Within RPBE on r²SCAN geometries, Nb substituted at the Ru position in non-crystalline Ru$_{50}$Ta$_{50}$ (mean across local environments, one per site) (remark: the same calculation in r2SCAN missed its lab check; a learned potential made the glass; only 2 sites gave a value; sites were chosen for an easy hop of the host's atom) is found to have a vacancy-assisted diffusion activation energy measured from the Ru self-diffusion value (difference of migration barriers, less the binding to the vacancy) of -0.37 eV.
Ag on Ru's site in amorphous Ru70Ta30 (mean over sites) was studied in PBEsol on r²SCAN geometries (remark: the same calculation in r2SCAN missed its lab check; a learned potential made the glass; only 2 sites gave a value; sites were chosen for an easy hop of the host's atom), where its vacancy-assisted diffusion activation energy measured from the Ru self-diffusion value (difference of migration barriers, less the binding to the vacancy) equals -0.62 eV.
Within PBEsol on r²SCAN geometries, Ir substituted at the Ru position in non-crystalline Ru$_{50}$Zr$_{50}$ (mean across local environments, one per site) (remark: the same calculation in r2SCAN missed its lab check; a learned potential made the glass; sites were chosen for an easy hop of the host's atom) is found to have a vacancy-assisted diffusion activation energy measured from the Ru self-diffusion value (difference of migration barriers, less the binding to the vacancy) of 0.08 eV.
Within PBEsol on r²SCAN geometries, Rh substituted at the Ru position in non-crystalline Ru$_{80}$P$_{20}$ (mean across local environments, one per site) (remark: the same calculation in r2SCAN missed its lab check; a learned potential made the glass; sites were chosen for an easy hop of the host's atom) is found to have a vacancy-assisted diffusion activation energy measured from the Ru self-diffusion value (difference of migration barriers, less the binding to the vacancy) of -0.18 eV.
Al substituted at the Ru position in non-crystalline Ru$_{50}$Ti$_{50}$ (mean across local environments, one per site) was studied in RPBE on r²SCAN geometries (remark: the same calculation in r2SCAN missed its lab check; a learned potential made the glass; sites were chosen for an easy hop of the host's atom), where its vacancy-assisted diffusion activation energy measured from the Ru self-diffusion value (difference of migration barriers, less the binding to the vacancy) equals -0.10 eV.
Within RPBE on r²SCAN geometries, Al substituted at the Ru position in non-crystalline Ru$_{72}$B$_{28}$ (mean across local environments, one per site) (remark: the same calculation in r2SCAN missed its lab check; a learned potential made the glass; some hops differ from the host atom's; sites were chosen for an easy hop of the host's atom) is found to have a vacancy-assisted diffusion activation energy measured from the Ru self-diffusion value (difference of migration barriers, less the binding to the vacancy) of -0.48 eV.
Au substituted at the Ru position in non-crystalline Ru$_{50}$Ta$_{50}$ (mean across local environments, one per site) was studied in RPBE on r²SCAN geometries (remark: the same calculation in r2SCAN missed its lab check; a learned potential made the glass; only 1 site gave a value; sites were chosen for an easy hop of the host's atom), where its vacancy-assisted diffusion activation energy measured from the Ru self-diffusion value (difference of migration barriers, less the binding to the vacancy) equals -0.55 eV.
Si substituted at the Ru position in non-crystalline Ru$_{70}$Ta$_{30}$ (mean across local environments, one per site) was studied in PBEsol on r²SCAN geometries (remark: the same calculation in r2SCAN missed its lab check; a learned potential made the glass; sites were chosen for an easy hop of the host's atom), where its vacancy-assisted diffusion activation energy measured from the Ru self-diffusion value (difference of migration barriers, less the binding to the vacancy) equals -0.21 eV.
Within r2SCAN, Rh on Ru's site in amorphous Ru72B28 (mean over sites) (remark: this method missed its lab check; a learned potential made the glass; sites were chosen for an easy hop of the host's atom) is found to have a vacancy-assisted diffusion activation energy measured from the Ru self-diffusion value (difference of migration barriers, less the binding to the vacancy) of -0.31 eV.
Cu substituted at the Ru position in non-crystalline Ru$_{72}$B$_{28}$ (mean across local environments, one per site) was studied in RPBE on r²SCAN geometries (remark: the same calculation in r2SCAN missed its lab check; a learned potential made the glass; some hops differ from the host atom's; sites were chosen for an easy hop of the host's atom), where its vacancy-assisted diffusion activation energy measured from the Ru self-diffusion value (difference of migration barriers, less the binding to the vacancy) equals -0.40 eV.
Within RPBE on r²SCAN geometries, Mo substituted at the Ru position in non-crystalline Ru$_{70}$Ta$_{30}$ (mean across local environments, one per site) (remark: the same calculation in r2SCAN missed its lab check; a learned potential made the glass; some hops differ from the host atom's; sites were chosen for an easy hop of the host's atom) is found to have a vacancy-assisted diffusion activation energy measured from the Ru self-diffusion value (difference of migration barriers, less the binding to the vacancy) of -0.29 eV.
B on Ru's site in amorphous Ru50Ta50 (mean over sites) was studied in PBEsol on r²SCAN geometries (remark: the same calculation in r2SCAN missed its lab check; a learned potential made the glass; some hops differ from the host atom's; only 2 sites gave a value; sites were chosen for an easy hop of the host's atom), where its vacancy-assisted diffusion activation energy measured from the Ru self-diffusion value (difference of migration barriers, less the binding to the vacancy) equals 0.39 eV.
Mo substituted at the Ru position in non-crystalline Ru$_{80}$P$_{20}$ (mean across local environments, one per site) was studied in PBEsol on r²SCAN geometries (remark: the same calculation in r2SCAN missed its lab check; a learned potential made the glass; sites were chosen for an easy hop of the host's atom), where its vacancy-assisted diffusion activation energy measured from the Ru self-diffusion value (difference of migration barriers, less the binding to the vacancy) equals -0.44 eV.